Computed values

- CuMg3Hg12S16 (space group I-43m, #217): r2SCAN+rVV10 mean atomic volume 24 Å³/atom
- HgIn2Se3 (space group R3m): r2SCAN+rVV10 mean atomic volume 30 Å³/atom
- Ga35AlN36 (space group P3m1, #156): r2SCANh mean atomic volume 11 Å³/atom
- Ge3As2P (space group C2/m): rev-vdW-DF2 mean atomic volume 23 Å³/atom
- AgMgInSe3 (space group C2221): r2SCAN+rVV10 mean atomic volume 27 Å³/atom
- Cu10Hg3Zn2Ge5S20 (space group C2, #5): r²SCAN mean atomic volume 19 Å³/atom
- CsHg(NO3)Br2 (space group P63/mmc, #194): r2SCAN+rVV10 mean atomic volume 23 Å³/atom
- ZnIn2SnP4 (space group I-4, #82): HSE mean atomic volume 24 Å³/atom